Calculated properties

Al2SeS (space group P63mc), sheet, 1 layer by PBE+D3 (remark: doubtful) => ionization potential 6.0 eV
Al4As5Ga (space group Imm2), (1 0 0) facet, 8.0 Å slab by PBEsol => ionization potential 5.3 eV